| crystal | case | method | remark | diffusion barrier for 10 Å of travel starting at the global-minimum site [eV] |
|---|---|---|---|---|
| In atom inserted into amorphous Al2O3 | charge +1, mean over cells | PBEsol on r²SCAN geometries | not checked against measurements; a learned potential made the glass; a lower path may be missing | 3.39 |
| Ni atom inserted into amorphous TiSi2O6 | charge +2, mean over cells | HSE06 on r²SCAN geometries | not checked against measurements; a learned potential made the glass | 1.61 |